RPBE ΔSCF on r2SCAN+rVV10 geometries gives a surface W atom (bonded to 10 W, and to Cl of the adsorbate; level with the adsorbate-free surface's top heavy atom; one of 9 alike) beside reacted MoCl5 (split into Cl2Mo (on W) and 3 × Cl (on W)) on bare W(110) (coverage 0.88 per nm²) (remark: its lab check passed, but had no case like this; other products may be lower) a W 4f7/2 binding energy (referenced to the Fermi level, calibrated to one measured line) of 31.18 eV and a W 4f7/2 chemical shift referenced to the substrate's own W 4f7/2 line of -0.21 eV.